Computed values

1. wurtzite germanium carbide, at 3 GPa: TPSS hole effective mass mh* harmonically averaged over directions 0.464 m0
2. rock-salt magnesium monosulfide, at 15 GPa: revTPSS hole effective mass mh* harmonically averaged over directions 0.496 m0
3. B2NP [P3m1]: DFT-PBE hole effective mass mh* harmonically averaged over directions 0.325 m0
4. AlBPSb [P3m1], at 3 GPa: PBEsol+D3(BJ) hole effective mass mh* harmonically averaged over directions 0.287 m0
5. 3C-carborundum, +1% biaxial strain in the (001) plane: PBE+D3(BJ) hole effective mass mh* harmonically averaged over directions 0.498 m0, E_strained − E_unstrained 2.797 meV atom⁻¹, average in-plane normal stress (+ tensile, − compressive) 4.307 GPa [experiment: unstrained SiC (3C, F-43m): hole mass = 0.45 m_e]
6. barium calcium antimonide (BaCa₂Sb₂) [P3̄m1]: DFT (LDA) hole effective mass mh* harmonically averaged over directions 0.497 m0
7. CsCl-type caesium bromide [Pm3̄m], at 4 GPa: PBEsol+D3 hole effective mass mh* harmonically averaged over directions 0.787 m0
8. half-Heusler NbFeBi: DFT (LDA) hole effective mass mh* harmonically averaged over directions 0.932 m0, G_Hill 63.58 GPa, aggregate Young's modulus Y (VRH) 169.9 GPa, single-crystal elastic constant C11 315.9 GPa, single-crystal elastic constant C12 101.3 GPa
9. B3 aluminium antimonide: mBJ hole effective mass mh* harmonically averaged over directions 0.233 m0 [experiment: hole mass = 0.4 m_e]
10. rubidium sodium rhodium fluoride (Rb₂NaRhF₆) [Fm3̄m]: DFT-PBEsol hole effective mass mh* harmonically averaged over directions 6.943 m0
11. AlBN₂ [P4̄m2]: TPSS (remark: doubtful) hole effective mass mh* harmonically averaged over directions 0.901 m0
12. monoclinic ZrO2 [P21/c], at 12 GPa: DFT-PBEsol (remark: doubtful) hole effective mass mh* harmonically averaged over directions 1.418 m0
13. zinc germanium dinitride (ZnGeN₂) [R3̄m], +1.2% biaxial strain in the (0001) plane: DFT-PBE hole effective mass mh* harmonically averaged over directions 0.643 m0, E_strained − E_unstrained 4.145 meV atom⁻¹, average in-plane normal stress (+ tensile, − compressive) 5.261 GPa
14. wurtzite aluminium nitride [P6₃mc], -1% biaxial strain in the (0001) plane: DFT (r2SCAN) hole effective mass mh* harmonically averaged over directions 0.697 m0, E_strained − E_unstrained 3.469 meV atom⁻¹, average in-plane normal stress (+ tensile, − compressive) -5.149 GPa
15. rock-salt calcium monoselenide, at 1.5 GPa: revPBE+D3(BJ) hole effective mass mh* harmonically averaged over directions 0.388 m0
16. indium aluminum nitride (InAlN₂) [R3m], -3% biaxial strain in the (0001) plane: DFT-PBEsol hole effective mass mh* harmonically averaged over directions 0.340 m0, G_Hill 74.99 GPa, aggregate Young's modulus Y (VRH) 198.9 GPa, single-crystal elastic constant C11 315.3 GPa, single-crystal elastic constant C12 133.8 GPa